First-principles data

## β-ZrF4(100), reaction Zr* + 4 F* + 4 Htfac(g) → Zr vacancy + Zr(tfac)4(g) + 4 HF(g) (tfac = trifluoroacetylacetonate) at a top Zr atom (originally bonded to 6 F), 1.54 nm² cell
HSE06-D3(BJ)//r²SCAN+rVV10 results
remark: r2SCAN+rVV10 missed its lab check on which materials etch
overall reaction energy per atom removed: 2.97 eV

## cubic Y2O3 (Ia-3), N on O's site next to N on O's site, charge +3, spin 1/2, about C1 symmetry, nucleus: O with 4 Y at 2.27 to 2.33 Å, 2.96 Å from the atom with the most spin
DFT-HSE06 results
isotropic ¹⁷O hyperfine constant A_iso: -2.04 MHz
¹⁷O anisotropic HFCC A_aniso (A∥ = A_iso + 2A_aniso): -1.30 MHz
C_Q(¹⁷O): 1.05 MHz
η: 0.76
site spin magnetisation (Voronoi-cell integration): 0.007 electrons
PAW-sphere p spin population of the atom: 0.005 electrons

## YAG (yttrium aluminium garnet), Na_{Al} defect, 16a site, CN = 6 (O), d_avg = 1.92 Å
DFT-HSE06 results
remark: a lower state may be missing; a further charge may be stable
lower limit of the stable charge states: -2 e

## the reactant complex of the gas-phase protolysis RhCl3 + CH3CH(CH3)OH → Rh(CH3CH(CH3)O)Cl2 + HCl, singlet
ωB97X-D3(BJ) results
scissile Rh–Cl bond distance: 2.20 Å
Rh-Cl Mayer bond order (bond broken by the reaction): 1.01
scissile H–O bond distance: 0.97 Å
H-O Mayer bond order (bond broken by the reaction): 0.92
Rh–O distance (bond formed in the reaction): 2.12 Å
Mayer bond order of the Rh–O bond formed in the reaction: 0.32

## gaseous ZrCp(OH)3, name: (cyclopentadienyl)trihydroxozirconium
binary-encounter-Bethe (BEB) theory on G0W0 levels//ωB97X-D3(BJ) results
remark: not checked against measurements
peak total electron-impact ionisation cross-section: 22.8 Å²
position of the maximum in the electron ionisation cross-section: 79 eV

## titanium (Ti) (No. 194), free-standing [0001] nanowire (d = 1.07 nm), 24 atoms per unit cell, T = 300 K, transport along the wire axis
PBEsol on rescaled r²SCAN geometries results
remark: not checked against measurements; functionals differ widely on its moments
ballistic conductance G_b with E_F shifted by -0.2 eV: 9.58 G₀
ballistic conductance G_b with E_F shifted by -0.1 eV: 8.53 G₀
ballistic conductance G_b with E_F shifted by +0.1 eV: 6.60 G₀
ballistic conductance G_b with E_F shifted by +0.2 eV: 10.1 G₀

## gas-phase dissociation Fe(CO)4(PMe3)⁺ → Fe(CO)4 + PMe3⁺
ωB97M-V//ωB97X-D3(BJ) results
remark: not checked against measurements; the double hybrid and the other functionals disagree; a ground state's spin is unsure
ΔE_diss(0 K): 3.16 eV

## C2H2 adsorbate on NiAl(100), Al-terminated
rev-vdW-DF2 results
remark: this method missed its lab check on binding energies
harmonic Gibbs free energy of adsorption at 10 Pa and 200 °C: -1.87 eV
harmonic Gibbs free energy of adsorption at 10 Pa and 300 °C: -1.61 eV
harmonic Gibbs free energy of adsorption at 10 Pa and 400 °C: -1.35 eV

## Ge(111), with one H on each top Ge atom, etch step (*Ge)GeH(OH)2 → *GeH + Ge(OH)2(g) (Ge(OH)2 leaving), 1.25 nm² cell
transition-state theory on HSE06-D3(BJ)//r²SCAN+rVV10 with a CCSD(T) cluster correction results
remark: r2SCAN+rVV10 missed its lab check on barriers
log10(k/s⁻¹) for barrier crossing at 25 °C: -21.1
log10(k/s⁻¹) for barrier crossing at 250 °C: -6.2
log10(k/s⁻¹) for barrier crossing at 600 °C: 1.7

## Fd-3m Ge_(1−x)S_x with x = 0.781% (3.4×10²⁰ substitutional S atoms per cm³), periodically repeated neutral dopants, lattice constants fixed at the undoped r2SCAN values, no SOC, L-point conduction band edge
TASK on r²SCAN geometries results
remark: not checked against measurements; its carriers are neither clearly free nor bound
Γ-valley energy relative to the conduction band minimum in the undoped host: -0.077 eV
change in Γ-valley energy upon doping, measured from the conduction band edge: -0.018 eV
E_Δ − E_CBM (undoped, valley at k = 0.81 k_X): 0.439 eV
dopant-induced change in the offset from the band edge of the conduction valley at 0.81 of the Γ–X line: 0.112 eV

## the aqueous equilibrium [Co(C2H8N2)2(H2O)2]²⁺ + C2H8N2 ⇌ [Co(C2H8N2)3]²⁺ + 2 H2O, ligand, in any protonation state: ethylenediamine
r²SCAN-D4/SMD//B3LYP-D4 with no outer waters results
remark: the same calculation in ωB97M-V/SMD missed its lab check; the method's mean absolute error on like measurements is 10.1 log units
common logarithm of the equilibrium binding constant at 25 °C: 8.3

## zinc telluride (ZnTe) (No. 216), [100] tensile deformation with full transverse and shear relaxation
RPBE results
remark: not checked against measurements; in r2SCAN an instability sets in before the peak
ε_eng at peak tensile stress: 40 %

## antiferrodistortive strontium titanium oxide, Al_{Ti}–F_{O}, charge +1, spin 1/2, on the O site with 4 Sr and 2 Ti at a mean 2.49 Å, about C1 symmetry, nucleus: Al with 5 O at 1.87 to 1.88 Å and 1 F at 2.00 Å, part of the defect, 1.87 Å from the atom with the most spin
DD-PBE0 on HSE06 geometries results
remark: some of the distortion may be the host's own
²⁷Al quadrupolar coupling constant: 7.09 MHz
site spin magnetisation (Voronoi-cell integration): -0.010 electrons

## gaseous Cr(PF3), name: (trifluorophosphine)chromium
G0W0@ωB97X-D3(BJ)//ωB97X-D3(BJ) results
remark: not checked against measurements
binding energy of the occupied level numbered 7 from the HOMO, degenerate sets counted once: 16.8 eV
binding energy of the occupied level numbered 8 from the HOMO, degenerate sets counted once: 17.9 eV
binding energy of the occupied level numbered 9 from the HOMO, degenerate sets counted once: 19.0 eV
binding energy of the occupied level numbered 10 from the HOMO, degenerate sets counted once: 19.9 eV
binding energy of the occupied level numbered 11 from the HOMO, degenerate sets counted once: 23.0 eV
binding energy of the occupied level numbered 12 from the HOMO, degenerate sets counted once: 38.8 eV

## O elimination from cyclo[CH(O)CHCHCHCHCH]* to give C6H6* and O* on the (100) facet of Rh
optB88-vdW//rev-vdW-DF2 results
remark: the same calculation in rev-vdW-DF2 missed its lab check
energy barrier for the surface reaction from the adsorbed initial state: 0.34 eV

## θ-Al2O3 (C2/m), Ga migration by the interstitial mechanism, path: the lowest for long-range travel along one line, charge +3
DFT-PBEsol results
remark: not checked against measurements
migration barrier E_m: 0.59 eV